Calculated properties

r2SCAN ΔSCF run on a-InGaZnO (In:Ga:Zn = 5:1:3), O atom (neighbours Zn at 1.99 Å (which has 4 O), In at 2.13 Å (6 O), In at 2.21 Å (5 O), In at 2.31 Å (6 O)), undefected host, quenched structure no. 2 (remark: not checked against measurements; a learned potential made the glass) finished: ΔBE(O 1s) relative to the O mean in the defect-free film = -0.27 eV
ωB97M-V/SMD//B3LYP-D4 with no outer waters run on aqueous conversion of [Fe(C2H8N2)2(H2O)2]³⁺ (octahedral, doublet, ligand bound by 4 amine N) to [Fe(C2H8N2)(C2H9N2)(OH)(H2O)2]³⁺ (octahedral, sextet, ligand bound by 3 amine N, protonated at amine N), balanced by liquid water; ligand, in any protonation state: ethylenediamine (remark: not checked against measurements) finished: ΔG° at 25 °C = -4.2 kJ/mol
r²SCAN run on w-aluminium nitride, substitutional As on the N site, most stable geometry for each charge state (remark: not checked against measurements) finished: relaxation volume ΔV_rel of the 0 charge state = 17.8 Å^3, rate of change of formation energy with (001) in-plane biaxial tensile strain at charge 0 = -354 meV/%, strain derivative of the defect formation energy under uniaxial tension along [100], charge state 0 = -126 meV/%
r2SCAN with HSE06 band edges run on rutile titanium(IV) oxide (No. 136), substitutional Pb on the Ti site, under the most favourable growth conditions for the dopant, Δμ_Pb = -1.73 eV and Δμ_Ti = -7.76 eV relative to the elemental phases (remark: not checked against measurements) finished: defect formation energy ΔH_D,q (q = 0, E_F = E_V) = 1.77 eV, defect formation energy ΔH_D,q (q = -1, E_F = E_V) = 4.51 eV, defect formation energy ΔH_D,q (q = -2, E_F = E_V) = 6.95 eV, defect formation enthalpy with the Fermi energy at midgap = 1.77 eV
PBEsol ΔSCF on r2SCAN+rVV10 geometries run on hydroxylated (-111) face of monoclinic-phase HfO2 bearing 2.3 terminal and 2.3 bridging OH groups per square nanometer, surface O atom (bonded to 2 H and Hf; donating an H bond to O; 0.1 Å above the adsorbate-free surface's top heavy atom) beside reacted HI (split into I (on Hf) and H (on O)), θ = 0.76 nm⁻² (remark: its lab check passed, but had no case like this; other products may be lower) finished: O 1s XPS peak position on a binding-energy scale zeroed at the adsorbate-free surface's vacuum level and calibrated with one measured line = 538.63 eV, E_B(O 1s) − E_B(substrate O 1s) = 3.28 eV
PBEsol on r2SCAN+rVV10 geometries run on 180° domain wall on (110) in ferroelectric orthorhombic Pca2_1 Hf0.5Zr0.5O2 with Y substituted for Hf at the wall, with the tetragonal pattern reversed and the polar layers in register, cations ordered in planes that alternate along c, charge -1, defect at (0.5, 0.5, 0) of the non-polar parent's cell, one defect per 74 Å² of wall, wall moving with oxygen crossing the cation plane (remark: not checked against measurements; depends on the cell's width) finished: energy barrier for moving the defect-free domain wall over the same wall area = 0.256 eV
transition-state theory on r2SCAN+rVV10 run on fluorinated α-Al2O3(0001), θ(F) = 15.3 nm⁻², ligand transfer F* + AlCl(CH3)2 → Cl* + AlF(CH3)2, which hands Cl to a top Al atom (originally bonded to 3 O and 3 F), cell area 1.37 nm² (remark: this method missed its lab check on barriers; a surface atom is also pulled from its site; the products lie above the transition state) finished: log10 of the reaction rate per free site (s⁻¹) from the gas at 1 Torr and 150 °C = -12.7, log10 of the reaction rate per free site (s⁻¹) from the gas at 1 Torr and 250 °C = -10.1, log10 of the reaction rate per free site (s⁻¹) from the gas at 1 Torr and 350 °C = -8.4, lg(k/s⁻¹) at 150 °C, reactant already adsorbed = -4.9, lg(k/s⁻¹) at 250 °C, reactant already adsorbed = -1.6, lg(k/s⁻¹) at 350 °C, reactant already adsorbed = 0.6
HSE06 on r2SCAN geometries run on non-crystalline InGaZnO4, O atom (bonded to 1 In and 3 Zn; 2.60 Å from the defect) at an O vacancy holding one H (charge -1; as H on metal; the missing O was bonded to 2 In and 2 Zn; nearest metals Zn at 1.6 Å, Zn at 2.2 Å, In at 2.3 Å, In at 2.6 Å and Zn at 3.1 Å) (remark: such values missed their lab check; a learned potential made the glass; it may ionize in a larger cell; metals trap two of the electrons, and in HSE06 such forms are almost never as stable as charge +1; includes a lasting rearrangement of the glass) finished: ¹⁷O C_Q = 1.45 MHz
RPBE//rev-vdW-DF2 run on SiH3F_ads → SiH2F_ads + H_ads on silicon-terminated Mo3Si(110) (remark: no saddle was found on the path; the top lies below the separated reactants or products) finished: E_max(proposed path) − E(adsorbed reactant) = 0.21 eV, E_max of the proposed path vs. gas-phase reactant = -0.78 eV
HSE run on diamond cubic elemental silicon, substitutional Pt paired with substitutional B, charge 0, spin 1/2, about C3v symmetry, nucleus: Si with 3 Si at 2.37 to 2.39 Å and 1 Pt at 2.38 Å, 3.9 Å from the atom with the most spin, mean of 3 alike (remark: the isotropic part lacks core polarization) finished: ²⁹Si A-tensor principal component of least magnitude = -9.55 MHz, middle principal silicon-29 HFC value by magnitude = -11.2 MHz, largest-magnitude principal value of the ²⁹Si hyperfine tensor = -19.2 MHz
ωB97M-V/SMD//B3LYP-D4 with no outer waters run on aqueous [Al(C6H4O2)2(H2O)2]⁻, octahedral, singlet, ligand bound by 4 phenolic O; ligand, in any protonation state: catecholate finished: IAO partial charge of Al = 1.42 e, mean intrinsic atomic orbital charge per catecholate ligand = -1.39 e, mean net charge per inner-sphere water molecule in the intrinsic atomic orbital basis = 0.18 e, intrinsic atomic orbital (IAO) charge of the most positive hydrogen = 0.435 e
optB88-vdW//rev-vdW-DF2 run on Mo(321) with adsorbed cyclo-CH2CH2CH2CH2CH2CH2 (remark: the same calculation in rev-vdW-DF2 missed its lab check on binding energies) finished: harmonic ΔG_ads at 200 °C, 10 Pa = 0.36 eV, harmonic ΔG_ads at 300 °C, 10 Pa = 0.60 eV, harmonic ΔG_ads at 400 °C, 10 Pa = 0.82 eV